Simulation summary

Crystal  Functional  Specific isochoric heat capacity c_v at T = 298 K [kJ/(kg K)]
orthorhombic europic fluoride  DFT-r2SCAN  0.418